We ran PBEsol on the point defect Mo_Ge in Fe2CoGe (iron cobalt germanide) (space group F-43m, #216) (dopant: Mo, 25%) and found that its density of electronic states g(E) within roughly 0.4 eV on either side of the Fermi level is 0.718 states/eV per atom, its near-EF spin polarization is -13.25 %, its total spin moment ms of the cell is 20.09 μB and its maximum atom-resolved spin moment is 2.744 μB. We ran r2SCAN+rVV10 on the point defect Au_Co (12-fold site) in Ti4Co7Ge3Si3 (space group R3m, #160) (substitution level 1/14) and found that its density of electronic states g(E) within roughly 0.4 eV on either side of the Fermi level is 0.803 states/eV per atom. We ran rev-vdW-DF2 on MgAlFe2Ni4C2 (space group I4/mmm, #139) and found that its density of electronic states g(E) within roughly 0.4 eV on either side of the Fermi level is 0.556 states/eV per atom. We ran r2SCAN+D3(BJ)-ATM on Te substituting for Se in rock-salt YSe (space group Fm-3m) (1 in 27) and found that its density of electronic states g(E) within roughly 0.4 eV on either side of the Fermi level is 0.449 states/eV per atom. We ran r²SCAN on the point defect Sb_Ta^{0} in Ta6GaSb (tantalum gallium antimonide) (space group Pm-3, #200) (32 atoms/cell) and found that its density of electronic states g(E) within roughly 0.4 eV on either side of the Fermi level is 0.699 states/eV per atom. When the point defect Al_Ni in Ti-Ni compound Ti3Ni (space group Imm2, #44) (dopant: Al, 20%) is calculated with HSE06, the density of electronic states g(E) within roughly 0.4 eV on either side of the Fermi level is 0.673 states/eV per atom. We ran r2SCAN+D3(BJ) on the point defect I_Te in Nb5Te (niobium telluride) (space group C2/m, #12) (substitution level 1/4) and found that its density of electronic states g(E) within roughly 0.4 eV on either side of the Fermi level is 0.704 states/eV per atom. We ran HISS on Bi substituting for Al (site 2 of 3) in orthorhombic MnAl6 (1 in 24) and found that its density of electronic states g(E) within roughly 0.4 eV on either side of the Fermi level is 0.211 states/eV per atom. We ran r²SCAN on the point defect Sc_Mn in hexagonal Mn3Ge (substitution level 1/18) and found that its density of electronic states g(E) within roughly 0.4 eV on either side of the Fermi level is 0.783 states/eV per atom, its near-EF spin polarization is -30.55 %, its total spin moment ms of the cell is 54.26 μB and its maximum atom-resolved spin moment is 3.442 μB. We ran optPBE-vdW on the Ti-Ir-Au compound Ti4IrAu (space group P4/mmm, #123) and found that its density of electronic states g(E) within roughly 0.4 eV on either side of the Fermi level is 0.657 states/eV per atom. When the point defect Pb_In (site 3 of 3) in Ca-In-Sn compound Ca2In8Sn (space group Cmmm, #65) (substitution level 1/24) is calculated with r2SCAN+SOC, the density of electronic states g(E) within roughly 0.4 eV on either side of the Fermi level is 0.466 states/eV per atom. When WSi5C5N (space group P1, #1) (distant pair) is calculated with r2SCAN-L, the density of electronic states g(E) within roughly 0.4 eV on either side of the Fermi level is 0.438 states/eV per atom. When TiSnPt2Se8 (titanium tin platinum selenide) (space group P3m1, #156) is calculated with r2SCAN+D3(BJ), the density of electronic states g(E) within roughly 0.4 eV on either side of the Fermi level is 0.189 states/eV per atom. We ran r2SCAN+rVV10 on the point defect As_Si in D03 Mn3Si (substitution level 1/8) (remark: doubtful: the cells may be in different spin or electronic states, so their differences needn't come from the stated change) and found that its density of electronic states g(E) within roughly 0.4 eV on either side of the Fermi level is 0.676 states/eV per atom, its near-EF spin polarization is 26.67 %, its total spin moment ms of the cell is 57.3 μB and its maximum atom-resolved spin moment is 3.127 μB. We ran v2-sregTM on the point defect V_Au^{0} (next to 1 Au, 5 Hf and 4 Rh) in Hf-Rh-Au compound Hf2RhAu3 (space group P4mm, #99) (24 atoms/cell) and found that its density of electronic states g(E) within roughly 0.4 eV on either side of the Fermi level is 0.463 states/eV per atom. We ran LDA on VMo3N4 (vanadium molybdenum nitride) (space group P-6m2, #187) and found that its density of electronic states g(E) within roughly 0.4 eV on either side of the Fermi level is 0.379 states/eV per atom. We ran PBEsol on Cl substituting for Te in La3RuTe (space group C2/m) (1 in 6) and found that its density of electronic states g(E) within roughly 0.4 eV on either side of the Fermi level is 0.774 states/eV per atom. We ran PBEsol on Ga substituting for Al in Hf2Ir2CoNiAl2 (space group P-4m2) (12.5% Ga) and found that its density of electronic states g(E) within roughly 0.4 eV on either side of the Fermi level is 0.535 states/eV per atom, its near-EF spin polarization is 8.94 %, its total spin moment ms of the cell is 4.151 μB and its maximum atom-resolved spin moment is 1.016 μB. We ran r²SCAN on the point defect Al_Mg^{0} in Mg-In-Al compound MgInAl (space group I4mm, #107) (27 atoms/cell) and found that its density of electronic states g(E) within roughly 0.4 eV on either side of the Fermi level is 0.432 states/eV per atom. When Mo3VSe8 (molybdenum vanadium selenide) (space group Pmm2, #25) is calculated with rVV10, the density of electronic states g(E) within roughly 0.4 eV on either side of the Fermi level is 0.385 states/eV per atom. We ran HSE06 on SrMgAu2Ga2 (space group P-3m1) (remark: doubtful) and found that its density of electronic states g(E) within roughly 0.4 eV on either side of the Fermi level is 0.338 states/eV per atom. We ran r2SCAN+SOC on the point defect Li_Ag in W-Pt-Ag compound WPt6Ag (space group P4/mmm, #123) (substitution level 1/4) and found that its density of electronic states g(E) within roughly 0.4 eV on either side of the Fermi level is 0.631 states/eV per atom. When the point defect V_C^{0} (next to 3 Al and 3 Nb) in Al4Nb3C6 (aluminum niobium carbide) (space group R-3m, #166) (52 atoms/cell) is calculated with LDA, the density of electronic states g(E) within roughly 0.4 eV on either side of the Fermi level is 0.271 states/eV per atom. When ordered Sn0.1875Ge0.8125 (space group Cm, #8) is calculated with r2SCAN+SOC, the density of electronic states g(E) within roughly 0.4 eV on either side of the Fermi level is 0.098 states/eV per atom. We ran r²SCAN on the point defect V_N^{0} (site 2 of 3) in Ta4Nb4CN3 (space group P3m1, #156) (48 atoms/cell) and found that its density of electronic states g(E) within roughly 0.4 eV on either side of the Fermi level is 0.471 states/eV per atom. We ran r2SCAN+rVV10 on the point defect V_Ge^{0} in Ni3GeSi2 (space group P21/m, #11) (24 atoms/cell) and found that its density of electronic states g(E) within roughly 0.4 eV on either side of the Fermi level is 0.254 states/eV per atom. When Sn3AsTe2 (space group C2/m, #12) is calculated with PBEsol, the density of electronic states g(E) within roughly 0.4 eV on either side of the Fermi level is 0.435 states/eV per atom, the isotropic shear modulus μ (Hill approximation) is 21.78 GPa, the Young's modulus E in the Hill approximation is 57.53 GPa, the Poisson's ratio from the Hill-averaged bulk and shear moduli is 0.320, the aggregate compressional wave velocity VP is 3.496 km s⁻¹ and the transverse sound velocity vt of the polycrystalline aggregate is 1.798 km s⁻¹. When the point defect H_i^{0} in hR6-CaSi2 (24 atoms/cell) is calculated with r²SCAN (remark: doubtful), the density of electronic states g(E) within roughly 0.4 eV on either side of the Fermi level is 0.225 states/eV per atom. We ran HSE06 on the Nb-Ru-Cu compound NbRuCu (space group I4mm, #107) and found that its density of electronic states g(E) within roughly 0.4 eV on either side of the Fermi level is 0.385 states/eV per atom. When the point defect Zn_Pd (site 1 of 4) in TaPd9Sb2 (tantalum palladium antimonide) (space group P4/mmm, #123) (dopant: Zn, 11.1%) is calculated with PBEsol+SOC, the density of electronic states g(E) within roughly 0.4 eV on either side of the Fermi level is 0.821 states/eV per atom. We ran HSE06 on a neutral Ba-on-Ca antisite in BaSr4Ca4 (space group I4/mmm) (27-atom cell) and found that its density of electronic states g(E) within roughly 0.4 eV on either side of the Fermi level is 1.002 states/eV per atom. We ran BEEF-vdW on Sc2Cu3Al (space group P63/mmc) and found that its density of electronic states g(E) within roughly 0.4 eV on either side of the Fermi level is 0.787 states/eV per atom.